Computed values

PBE+D3(BJ) run on WReS4 [P21/m], at 6 GPa finished: density of states within about 0.4 eV of the Fermi level = 0.280 states/eV per atom
GGA-PBEsol run on hafnium molybdenum cobalt silicide (HfMoCo2Si2) [Pmn21] finished: density of states within about 0.4 eV of the Fermi level = 0.625 states/eV per atom
r²SCAN run on V3Na2S6Te [P-62m], +2.25% shear strain between [0001] and [1-100] finished: density of states within about 0.4 eV of the Fermi level = 0.417 states/eV per atom, energy relative to the unstrained cell = 0.295 meV/atom, shear stress = 0.221 GPa
GGA-PBE run on Ga3Al3As5Bi [P3m1] finished: density of states within about 0.4 eV of the Fermi level = 0.061 states/eV per atom
vdW-DF-cx run on PbSi3C2Ge2 [P3m1] finished: density of states within about 0.4 eV of the Fermi level = 0.253 states/eV per atom
r2SCAN+D3(BJ) run on niobium molybdenum sulfide (NbMoS4) [P-3m1], +0.8% biaxial strain in the (0001) plane (remark: doubtful: the average over energy may be far from the value at the Fermi level itself, and can even change the other way) finished: density of states within about 0.4 eV of the Fermi level = 0.344 states/eV per atom
GGA-PBE run on NbSi6C7 [R3m], +1% biaxial strain in the (0001) plane finished: density of states within about 0.4 eV of the Fermi level = 0.173 states/eV per atom, energy relative to the unstrained cell = 3.493 meV/atom, mean in-plane stress, positive in tension = 4.947 GPa
AM05 run on Zr4Al3C6 [P63/mmc], +3% uniaxial strain along [0001] finished: density of states within about 0.4 eV of the Fermi level = 0.104 states/eV per atom
RPBE run on NbWTa2S3Te3Se2 [P3m1] finished: density of states within about 0.4 eV of the Fermi level = 0.615 states/eV per atom
GGA-PBEsol run on Au5In [Pmm2] finished: density of states within about 0.4 eV of the Fermi level = 0.309 states/eV per atom
r²SCAN run on NbSeTe [P3m1], -3.6% biaxial strain in the (0001) plane finished: density of states within about 0.4 eV of the Fermi level = 0.779 states/eV per atom
r2SCAN+D3(BJ) run on Nb2W2Se7Te [Pm], +3% biaxial strain in the (001) plane finished: density of states within about 0.4 eV of the Fermi level = 0.417 states/eV per atom, energy relative to the unstrained cell = 22.95 meV/atom, mean in-plane stress, positive in tension = 5.475 GPa
rev-vdW-DF2 run on zirconium titanium molybdenum sulfide (Zr2TiMoS8) [P2/m], -2% uniaxial strain along [100] finished: density of states within about 0.4 eV of the Fermi level = 0.395 states/eV per atom, energy relative to the unstrained cell = 3.615 meV/atom, uniaxial stress, positive in tension = -2.801 GPa
GGA-PBE run on intermetallic CsNaCd8Bi6 [Pmmm] finished: density of states within about 0.4 eV of the Fermi level = 0.287 states/eV per atom
GGA-PBE run on intermetallic MnFe5Ni6 [P4/mmm], -3% biaxial strain in the (001) plane, other dimensions held finished: density of states within about 0.4 eV of the Fermi level = 0.871 states/eV per atom, spin polarisation near the Fermi level = -2.26 %, largest spin moment on one atom = 2.484 μB
GGA-PBEsol run on intermetallic Pd7Al2Ga2 [P-6m2] finished: density of states within about 0.4 eV of the Fermi level = 0.378 states/eV per atom
GGA-PBEsol run on Ti4CN3 [Pmmm], at 9 GPa finished: density of states within about 0.4 eV of the Fermi level = 0.345 states/eV per atom
GFN1-xTB (tight binding) run on Si3C [P3m1], +0.8% biaxial strain in the (0001) plane finished: density of states within about 0.4 eV of the Fermi level = 0.171 states/eV per atom, energy relative to the unstrained cell = 1.474 meV/atom, mean in-plane stress, positive in tension = 1.801 GPa
GGA-PBE run on Si7C4Ge3 [Imm2], +3% biaxial strain in the (001) plane, other dimensions held finished: density of states within about 0.4 eV of the Fermi level = 0.141 states/eV per atom
PBE+D3(BJ) run on tantalum niobium tungsten sulfide (TaNbW2S8) [P1] (remark: doubtful: it relaxed to a cell whose proportions differ from the given one's by over 8%) finished: density of states within about 0.4 eV of the Fermi level = 0.414 states/eV per atom
r2SCAN+D3(BJ) run on Zr3CN2 [C2/m], +3.6% shear strain between [001] and [010] finished: density of states within about 0.4 eV of the Fermi level = 0.278 states/eV per atom
r2SCAN+rVV10 run on InB5P6 [Amm2] finished: density of states within about 0.4 eV of the Fermi level = 0.086 states/eV per atom
GGA-PBE run on ruthenium cobalt silicide (RuCo3Si8) [R-3m], +1.2% uniaxial strain along [1-100] finished: density of states within about 0.4 eV of the Fermi level = 0.371 states/eV per atom, energy relative to the unstrained cell = 0.777 meV/atom, uniaxial stress, positive in tension = 1.564 GPa
DFT-LDA run on vanadium sulfide (VS) [Cmcm] finished: density of states within about 0.4 eV of the Fermi level = 0.731 states/eV per atom
DFT-LDA run on intermetallic CoAl2 [P-3m1], spins ferromagnetic finished: density of states within about 0.4 eV of the Fermi level = 0.652 states/eV per atom, spin polarisation near the Fermi level = -4.85 %, shear modulus (Hill average) = 62.83 GPa, Young's modulus (Hill average) = 162.0 GPa, elastic constant C11 = 206.7 GPa, elastic constant C12 = 93.20 GPa
LAK run on hafnium vanadium oxide (HfV3O8) [C222] finished: density of states within about 0.4 eV of the Fermi level = 0.493 states/eV per atom, spin polarisation near the Fermi level = 99.97 %, largest spin moment on one atom = 1.183 μB
r²SCAN run on intermetallic Ni2AgIn [P-6m2] finished: density of states within about 0.4 eV of the Fermi level = 0.686 states/eV per atom
LDA (VWN) run on cobalt germanide (CoGe2) [Cmce], -0.5% biaxial strain in the (001) plane finished: density of states within about 0.4 eV of the Fermi level = 0.413 states/eV per atom
DFT-LDA run on PtPdSi2 [Pmc21] finished: density of states within about 0.4 eV of the Fermi level = 0.249 states/eV per atom, energy relative to the P21/m order = 12.16 meV/atom
GGA-PBE run on zirconium titanium nitride (Zr3Ti4N7) [R3m] finished: density of states within about 0.4 eV of the Fermi level = 0.397 states/eV per atom
DFT-LDA run on intermetallic La5Sn3 [P63/mcm] finished: density of states within about 0.4 eV of the Fermi level = 1.050 states/eV per atom
DFT-LDA run on Ni2SSe [R-3m] finished: density of states within about 0.4 eV of the Fermi level = 0.759 states/eV per atom